Calculated properties

PBEsol+U run on ZnSr2TeO6 in Fm-3m, no. 225 finished: G_VRH = 75.35 GPa, aggregate Young's modulus Y (VRH) = 191.7 GPa, C11 = 212.6 GPa, C12 = 104.1 GPa, C44 = 93.88 GPa, highest Gamma-point phonon wavenumber of the calculated cell = 756.1 cm-1
HSE06 run on GeSb2Te4 in R3m, no. 160, two-dimensional structure, 1-layer (remark: doubtful) finished: electron affinity (EA) = 4.04 eV